DFT results

compound; space group; system; theory; remark; result
acac adsorbed on Co/Si-terminated CoSi2(110); -; acac: acetylacetonate; r²SCAN+rVV10//rev-vdW-DF2; the same calculation in rev-vdW-DF2 missed its lab check; formation energy relative to CH4(g), H2O(g) and H2(g) 3.98 eV
[Ru(H2O)6]²⁺ + C2O4²⁻ = [Ru(C2O4)(H2O)4] + 2 H2O (aqueous); -; ligand, in any protonation state: oxalate; ωB97M-V/SMD//B3LYP-D4 with 12 explicit outer waters plus a DLPNO-CCSD(T) correction found without them; "the same calculation in ωB97M-V/SMD missed its lab check; the method's mean absolute error on like measurements is 2.3 log units; a structure keeps a stray imaginary mode"; log₁₀ K_bind (25 °C) 8.9
the gas-phase dissociative electron attachment e⁻ + SiMe2(NHMe) → SiMe2⁻ + NHMe; -; -; PBE0-D3(BJ)//ωB97X-D3(BJ); not checked against measurements; thermochemical threshold Eth(0 K) 2.68 eV
unsupported 5-cation-layer ZrO2 (101) slab cleaved from the tetragonal P42/nmc phase; -; reference cell for hkl: 3.6 × 3.6 × 5.2 Å, adsorbate loading per face: 4 H2O per 45 Å²; r²SCAN+rVV10; "not checked against measurements; sensitive to the arrangement of H; the k-mesh can miss a band edge"; "E_vac − E_VBM averaged over both surfaces 5.92 eV; E_vac − E_CBM averaged over both faces 1.16 eV; calculated energy gap (counting any surface states) 4.77 eV"
a single Mo adatom on bare RuAl(110); -; -; rev-vdW-DF2; -; "d_min(adatom–Ru) at the saddle point of the lowest-energy hopping path 2.20 Å; adatom z coordinate at the saddle point of the easiest hop, with the clean surface's topmost atom at z = 0 1.71 Å; Bader charge at the transition state for the most favourable hop -0.21 e; adatom spin moment magnitude (Hirshfeld) at the lowest-barrier hopping saddle point 0.00 μB"
gas-phase ion-pair formation e⁻ + SiMe2I → SiMe2⁺ + I⁻ + e⁻; -; -; PBE0-D3(BJ)//ωB97X-D3(BJ); not checked against measurements; thermochemical threshold Eth(0 K) 7.19 eV
W/o-Hf0.5Zr0.5O2/W stack in short circuit ((001)-oriented Pca2_1 film, (110)-oriented metal); -; 8 cation layers thick, ordered alloy, bcc W strained to match the film, abrupt interfaces, single domain, polarization relative to cubic fluorite, 1/2 extra F per outermost cation at the top interface, P pointing away from that interface; TASK on r²SCAN+rVV10 geometries; the same calculation in HSE06 missed its lab check; "electron barrier Φe at the interface with negative bound polarization charge 1.80 eV; electron Schottky barrier height with polarization pointing toward the interface 2.27 eV; hole Schottky barrier height with polarization pointing away from the interface 3.55 eV; hole injection barrier at the electrode to which the polarization points 3.08 eV"
zinc blende AlN with Ca on 25% of the cation sites and Ti on 25% of the cation sites; -; stress-free, one quasi-random Al24Ca12Ti12N48 cell; r²SCAN; not checked against measurements; unit-cell dimension a 4.640 Å
TiN(100) (clean surface); -; "reaction Zr(NMe2)4 → C8H23N4Zr* + H* (by C-H scission, with the H going to the surface's N; Zr(NMe2)4 = tetrakis(dimethylamido)zirconium), supercell area 1.16 nm², p_gas = 10 Pa"; transition-state theory on rev-vdW-DF2//r²SCAN+rVV10; "this method missed its lab check on sticking probabilities; the product can fall back, so it assumes a further step that takes 1 s; with estimated vibrations"; "log10 of net reaction events per site per second at 150 °C, disregarding competing reactions -14.3; log10 of net reaction events per site per second at 250 °C, disregarding competing reactions -11.8; log10 of net reaction events per site per second at 350 °C, disregarding competing reactions -10.2; log10 of net reaction events per site per second at 450 °C, disregarding competing reactions -10.9"
cyclo[C(CHCH3)CCHCHCH]* → cyclo[C(CCH3)CCHCHCH]* + H* on the Si-terminated (111) surface of NiSi2; -; -; harmonic transition-state theory on RPBE//rev-vdW-DF2; -; "log₁₀ of the forward rate constant kf (s⁻¹) at 200 °C 2.1; log₁₀ of the forward rate constant kf (s⁻¹) at 300 °C 4.0; log₁₀ of the forward rate constant kf (s⁻¹) at 400 °C 5.4; log10 of the site-normalized backward rate constant in s⁻¹ at unit coverages, 300 °C 5.7"
conversion of adsorbed TaCl5 and adsorbed AlH3 into adsorbed AlH3Cl and adsorbed TaCl4 on Al-terminated Al3Ta(110); -; -; harmonic transition-state theory on r²SCAN+rVV10//rev-vdW-DF2; the same calculation in rev-vdW-DF2 missed its lab check on barriers; "log10 k_fwd (s⁻¹ per site, unit coverages) at 200 °C 6.0; log10 k_fwd (s⁻¹ per site, unit coverages) at 300 °C 7.2; log10 k_fwd (s⁻¹ per site, unit coverages) at 400 °C 8.0"
aniline adsorbed on Ge(100)-(2×1), with one OH and one H on each dimer, and every OH on the same side of the row; -; coverage 0.78 per nm², intact; ωB97M-V//r²SCAN+rVV10; not checked against measurements; adsorption energy E_ads (negative = exothermic) -0.79 eV
intermetallic Ta2Be; I4/mcm; r2SCAN-optimized geometry; r²SCAN + Boltzmann transport with a constant mean free path; not checked against measurements; "orbital magnetoresistance with the field perpendicular to the current (three-axis average, field × mean free path = 100 T nm) 1.8 %; orbital magnetoresistance with the field perpendicular to the current (three-axis average, field × mean free path = 1000 T nm) 58 %; orbital Δρ∥/ρ0 averaged over three axes at Bℓ = 100 T·nm 0.72 %; orbital Δρ∥/ρ0 averaged over three axes at Bℓ = 1000 T·nm 14 %"
D022-Ga3Ti; -; -; HSE06; not checked against measurements; "product of bulk resistivity and electron mean free path for current along a, with constant mean free path 14.1 ×10⁻¹⁶ Ω m²; ρ₀λ product along c (constant mean free path approximation) 15.2 ×10⁻¹⁶ Ω m²; ρλ averaged over directions at constant λ 14.4 ×10⁻¹⁶ Ω m²"
amorphous InGaZnO4; -; "Zn atom (bonded to 5 O; 3.90 Å from the defect) at interstitial H (charge -1; as a hydroxyl; nearest metals Zn at 2.2 Å, Ga at 2.4 Å, Ga at 2.6 Å, In at 2.7 Å and Ga at 3.1 Å)"; LAK on r²SCAN geometries; "such values missed their lab check; a learned potential made the glass; the structure isn't a minimum in HSE06; metals trap two of the electrons, and in HSE06 such forms are almost never as stable as charge +1; includes a lasting rearrangement of the glass"; ⁶⁷Zn quadrupole coupling C_Q (eQV_zz/h) 10.7 MHz
a Si dangling bond (backed by one Ge, one O and one Si) near the interface of HfO2/SiO2 on Si0.75Ge0.25(001) strained to Si; -; 0.6 Å into the Si0.75Ge0.25 from interface 1, the upper (001) face of Si0.75Ge0.25 against SiO2, total charge -1, reaction: Si-H + H in a bond of the channel → bare Si + H2; r²SCAN; "one path at one site in one model; the bonds that change differ from those named; an end point may not be fully relaxed; more than one step, with one saddle converged; the same calculation in HSE06 missed its lab check"; forward energy barrier 0.12 eV
β-Ga2O3; C2/m; Fe on Ga's site next to interstitial H, charge +1, at a 6-fold site of Ga, Cs symmetry; RPBE at r²SCAN's lattice; -; "H–O bond length at the defect 1.063 Å; d(H···O) from the defect H to the closest acceptor it faces 1.43 Å"
gas-phase dissociation GaMeEt → GaMe + C2H5; -; -; B2GP-PLYP-D3(BJ)//ωB97X-D3(BJ); not checked against measurements; BDE at 0 K 1.20 eV
wurtzite InN; P63mc; Sn on In's site; DD-RSH-CAM; "a further charge may be stable; this method missed its lab check"; "upper limit of the stable charge-state range 1 e; lowest stable net charge 0.00 e"
hydroxylated monoclinic HfO2 (-111) facet with 2.3 terminal OH and 2.3 μ-OH groups per nm²; -; "surface Hf atom (bonded to 6 O, and to N of the adsorbate; 1.8 Å below the adsorbate-free surface's top heavy atom) beside intact adsorbed trisilylamine, θ = 0.76 nm⁻²"; PBEsol ΔSCF on r²SCAN+rVV10 geometries; "its lab check passed, but had no case like this; less sure for a transition metal in a compound"; ΔEB(Hf 4f7/2) relative to the substrate line 0.01 eV
half-monolayer (2×1) phase of O in triply coordinated sites on Mo(110); -; Cl atom (bonded to Hf, and to Mo of the surface) of intact adsorbed HfCl4, θ = 0.89 nm⁻²; r²SCAN ΔSCF on r²SCAN+rVV10 geometries; "its lab check passed, but had no case like this; at best metastable, as a reacted form is lower"; binding energy Eb of the chlorine 2p3/2 level with respect to the Fermi energy after calibration to one experimental line 198.97 eV
bare, unpassivated NiSi(010) (space group No. 62, Pnma setting, b shortest); -; "surface Si atom (bonded to 4 Ni and Si, and to Si of the adsorbate; 0.1 Å above the adsorbate-free surface's top heavy atom) beside reacted SiBr4 (split into Br3Si (on Ni and Si) and Br (on Si)), θ = 0.89 nm⁻²"; PBEsol ΔSCF on r²SCAN+rVV10 geometries; "its lab check passed, but had no case like this; the thin slab distorts; the surface is metastable, as it has a lower form; other products may be lower"; "binding energy Eb of the silicon 2p3/2 level with respect to the Fermi energy after calibration to one experimental line 99.49 eV; ΔEB(Si 2p3/2) relative to the substrate line -0.27 eV"
gas-phase reaction AsH2(tBu) + HF → AsH(tBu)F + H2; -; -; CCSD(T)//PBE0-D3(BJ); -; reaction enthalpy ΔHr at T = 298 K 8.5 kJ/mol
Si(100)-(2×1):Cl with Cl–Si–Si–Cl dimers; -; "F atom (bonded to Hf; F-Hf 1.96 Å) of intact adsorbed HfF4, θ = 0.85 nm⁻²"; r²SCAN on r²SCAN+rVV10 geometries; at best metastable, as a reacted form is lower; "ground-state Bader charge of F -0.76 e; final-state Bader charge of F, including the core-hole charge -0.03 e; number of electrons gained by the adsorbate on core-hole formation from Bader analysis, which overestimates the charge transfer 0.14"